We ran GGA-PBE on NbRuSr2O6 (#87) ((001)-plane biaxial strain: -4.5%, cell clamped out of plane) and found that its electronic density of states near the Fermi level (within about 0.2 eV) is 0.302 states/eV per atom, its degree of spin polarisation around E_F is -84.57 %, its largest single-site spin moment (m_max) is 0.754 μ_B and its mean biaxial stress (tension positive) is -21.21 GPa.